crystal; symmetry; system; functional; remark; result
TiSi2; Fddd; C54 structure, axes b < a < c, in shear on (001) along [010], other stresses relaxed; DFT (r2SCAN); "not checked against measurements; approximate; only a few wavevectors were tested"; "true stress at the onset of the first instability (elastic) 21.4 GPa; engineering shear strain at which the crystal first becomes unstable 22.1 %"
MoSi2; I4/mmm; C11b structure, under a constant hydrostatic pressure of 8 GPa, in tension along [001], other stresses relaxed, stress and strain counted from the hydrostatic state; DFT (r2SCAN); "not checked against measurements; approximate; only a few wavevectors were tested"; "critical true stress σc (phonon instability occurs first) 36.6 GPa; tensile ε_eng at instability onset 10.1 %"
Rh; Fm-3m; in tension along [100], other stresses relaxed; DFT (r2SCAN); "not checked against measurements; run without spin, though a magnetic state lies lower at the highest stress; approximate; only a few wavevectors were tested"; "critical true stress σc (phonon instability occurs first) 27.9 GPa; tensile ε_eng at instability onset 10.8 %"
CoSi2; Fm-3m; fluorite-type structure, in biaxial tension in (111), equal strains in the plane, free along its normal; DFT (r2SCAN); "not checked against measurements; approximate; only a few wavevectors were tested"; "critical true stress σc (phonon instability occurs first) 17.5 GPa; nominal biaxial strain at the first lattice instability 5.4 %"
Al; Fm-3m; in tension along [100], other stresses relaxed; DFT (r2SCAN); "not checked against measurements; approximate; only a few wavevectors were tested"; "critical true stress σc (phonon instability occurs first) 12.3 GPa; tensile ε_eng at instability onset 17.6 %"
Ir; Fm-3m; in compression along [110], other stresses relaxed; DFT (r2SCAN); "not checked against measurements; approximate; only a few wavevectors were tested"; "critical true stress σc (phonon instability occurs first) 111.3 GPa; nominal compressive strain at the onset of instability 10.9 %"
TiN; Fm-3m; under a constant hydrostatic tension of 2 GPa, in shear on (110) along [1-10], other stresses relaxed, stress and strain counted from the hydrostatic state; DFT (r2SCAN); "not checked against measurements; approximate; only a few wavevectors were tested"; "critical true stress σc (phonon instability occurs first) 24.2 GPa; engineering shear strain at which the crystal first becomes unstable 12.1 %"
Mo; Im-3m; in biaxial tension in (111), equal strains in the plane, free along its normal; DFT (r2SCAN); "not checked against measurements; approximate; only a few wavevectors were tested"; "critical true stress σc (phonon instability occurs first) 21.3 GPa; nominal biaxial strain at the first lattice instability 5.8 %"
RuAl; Pm-3m; in uniaxial strain normal to (100), lateral lattice held; DFT (r2SCAN); "not checked against measurements; run without spin, though a magnetic state lies lower at the highest stress; approximate; only a few wavevectors were tested"; "critical true stress σc (phonon instability occurs first) 33.5 GPa; tensile ε_eng at instability onset 16.1 %"
WSi2; I4/mmm; C11b structure, in biaxial tension in (100), equal strains in the plane, free along its normal; DFT (r2SCAN); "not checked against measurements; approximate; only a few wavevectors were tested"; "critical true stress σc (phonon instability occurs first) 29.6 GPa; nominal biaxial strain at the first lattice instability 8.2 %"
AuAl2; Fm-3m; fluorite-type structure, in tension along [100], other stresses relaxed; DFT (r2SCAN); "not checked against measurements; approximate; only a few wavevectors were tested"; "true stress at the onset of the first instability (elastic) 11.6 GPa; tensile ε_eng at instability onset 16.0 %"
Ru; P63/mmc; under a constant hydrostatic pressure of 4 GPa, in tension along [0001], other stresses relaxed, stress and strain counted from the hydrostatic state; DFT (r2SCAN); "not checked against measurements; approximate; only a few wavevectors were tested"; "critical true stress σc (phonon instability occurs first) 37.9 GPa; tensile ε_eng at instability onset 7.6 %"
Si3N4; P63/m; β-Si3N4-type structure, in compression along [0001], other stresses relaxed; DFT (r2SCAN); "not checked against measurements; approximate; only a few wavevectors were tested"; "true stress at the onset of the first instability (elastic) 83.1 GPa; nominal compressive strain at the onset of instability 11.5 %"
Ta; Im-3m; in tension along [110], other stresses relaxed; DFT (r2SCAN); "not checked against measurements; approximate; only a few wavevectors were tested"; "critical true stress σc (phonon instability occurs first) 11.4 GPa; tensile ε_eng at instability onset 7.5 %"
MgO; Fm-3m; in shear on (111) along [11-2], other stresses relaxed; DFT (r2SCAN); "not checked against measurements; approximate; only a few wavevectors were tested"; "critical true stress σc (phonon instability occurs first) 23.1 GPa; engineering shear strain at which the crystal first becomes unstable 20.5 %"
LiTaO3; R3c; LiNbO3-type structure, in shear on (11-20) along [1-100], other stresses relaxed; DFT (r2SCAN); "not checked against measurements; approximate; only a few wavevectors were tested"; "true stress at the onset of the first instability (elastic) 11.8 GPa; engineering shear strain at which the crystal first becomes unstable 17.2 %"
Ge; Fd-3m; under a constant hydrostatic pressure of 8 GPa, in tension along [100], other stresses relaxed, stress and strain counted from the hydrostatic state; DFT (r2SCAN); "not checked against measurements; approximate; only a few wavevectors were tested"; "true stress at the onset of the first instability (elastic) 22.1 GPa; tensile ε_eng at instability onset 21.9 %"
GaAs; F-43m; in uniaxial strain normal to (111), lateral lattice held; DFT (r2SCAN); "not checked against measurements; approximate; only a few wavevectors were tested"; "true stress at the onset of the first instability (elastic) 12.7 GPa; tensile ε_eng at instability onset 14.3 %"
LiNbO3; R3c; LiNbO3-type structure, in tension along [10-11], other stresses relaxed; DFT (r2SCAN); "not checked against measurements; approximate; only a few wavevectors were tested"; "true stress at the onset of the first instability (elastic) 10.4 GPa; tensile ε_eng at instability onset 9.0 %"
PtAl2; Fm-3m; fluorite-type structure, in shear on (001) along [100], other stresses relaxed; DFT (r2SCAN); "not checked against measurements; approximate; only a few wavevectors were tested"; "critical true stress σc (phonon instability occurs first) 3.29 GPa; engineering shear strain at which the crystal first becomes unstable 8.8 %"
W; Im-3m; in tension along [110], other stresses relaxed; DFT (r2SCAN); "not checked against measurements; approximate; only a few wavevectors were tested"; "true stress at the onset of the first instability (elastic) 51.0 GPa; tensile ε_eng at instability onset 20.7 %"